DFT results

| crystal | space group | system | method | result |
|---|---|---|---|---|
| Ba<sub>2</sub>HfTaO<sub>6</sub> | P4/mmm | neutral O vacancy defect, μ_O at the O-rich limit | r2SCAN meta-GGA | formation energy 6.9 eV |
| NiSc<sub>2</sub>HfO<sub>6</sub> | R3 | - | r2SCAN+U | formation energy from the elements -3.3 eV per atom |
| PbHg<sub>6</sub>Al<sub>8</sub>Te<sub>20</sub> | I-4 | - | r2SCAN meta-GGA | formation energy from the elements -0.4 eV per atom |
| CaAu | Cmcm | - | r2SCAN meta-GGA | formation energy from the elements -0.8 eV per atom |